Q: What does r2SCAN meta-GGA give for Y2Rh2Cu (No. 71)?
A: The density of states at the Fermi level is 0.52 per eV per atom.

Q: What does r2SCAN meta-GGA give for TmCoGe2 (No. 63)?
A: The density of states at the Fermi level is 0.41 per eV per atom.

Task: estimate the r2SCAN meta-GGA result for Ag2BiO3 (No. 52).
Answer: density of states at the Fermi level 0.055 per eV per atom

Q: What does r2SCAN meta-GGA give for Nd7Pt3 (No. 186)?
A: The density of states at the Fermi level is 1.09 per eV per atom.

Task: estimate the r2SCAN meta-GGA result for Y2Ni4Al3 (Cmce).
Answer: density of states at the Fermi level 0.56 per eV per atom

Task: estimate the r2SCAN meta-GGA result for Y2TiPt3Si4 (P-4m2).
Answer: density of states at the Fermi level 0.32 per eV per atom

Task: estimate the r2SCAN meta-GGA result for Ca2Pd3Sn5 (Cmc21).
Answer: density of states at the Fermi level 0.29 per eV per atom

Task: estimate the r2SCAN meta-GGA result for V2Rh3Si (Cmmm).
Answer: density of states at the Fermi level 0.45 per eV per atom

Task: estimate the r2SCAN meta-GGA result for Pd6PtSn12 (No. 148).
Answer: density of states at the Fermi level 0.37 per eV per atom

Task: estimate the r2SCAN meta-GGA result for CaPd3Sn2 (No. 191).
Answer: density of states at the Fermi level 0.47 per eV per atom

Task: estimate the r2SCAN meta-GGA result for Au5Zn2Al2 (No. 12).
Answer: density of states at the Fermi level 0.26 per eV per atom

Task: estimate the r2SCAN meta-GGA result for Lu3Ir (No. 62).
Answer: density of states at the Fermi level 0.66 per eV per atom

Task: estimate the r2SCAN meta-GGA result for Sc4Pd2AuGa (No. 166).
Answer: density of states at the Fermi level 0.62 per eV per atom

Q: What does r2SCAN meta-GGA give for YCu2AlGe (I4mm)?
A: The density of states at the Fermi level is 0.30 per eV per atom.

Task: estimate the r2SCAN meta-GGA result for Zr2Ni3As3 (No. 62).
Answer: density of states at the Fermi level 0.51 per eV per atom

Q: What does r²SCAN+rVV10 give for PbSn3Se4 (No. 65)?
A: The density of states at the Fermi level is 0.013 per eV per atom.

Q: What does r²SCAN+rVV10 give for BiGe4Te5 (No. 71)?
A: The density of states at the Fermi level is 0.37 per eV per atom.

Task: estimate the r2SCAN meta-GGA result for Sr2Ir2ZnGa (No. 72).
Answer: density of states at the Fermi level 0.21 per eV per atom

Task: estimate the r²SCAN+U result for Ba2CeFeO6 (No. 225).
Answer: density of states at the Fermi level 0.22 per eV per atom

Task: estimate the r2SCAN meta-GGA result for La2GaAl2 (No. 12).
Answer: density of states at the Fermi level 0.63 per eV per atom

Task: estimate the r2SCAN meta-GGA result for Mg3RhAg2 (No. 123).
Answer: density of states at the Fermi level 0.28 per eV per atom

Q: What does r2SCAN meta-GGA give for Zr5RuRh2 (No. 55)?
A: The density of states at the Fermi level is 0.82 per eV per atom.

Task: estimate the r2SCAN meta-GGA result for Ti2PtCu (P4/mmm).
Answer: density of states at the Fermi level 0.84 per eV per atom

Q: What does r2SCAN meta-GGA give for ZrPd2Au (No. 139)?
A: The density of states at the Fermi level is 0.33 per eV per atom.